DFT results

α-cristobalite SiO2(101) with 4.9 single silanols per nm², band of the Mo-N stretch of N bonded to two C and Mo (3 modes per cell) at the reacting site after the step O-H* + Mo(NMe2)4 → O-Mo(NMe2)3* + HNMe2, 1.6 nm² cell
functional: rev-vdW-DF2
remark: the product may have lower forms
⟨d⟩ of the stretching bonds: 1.943 Å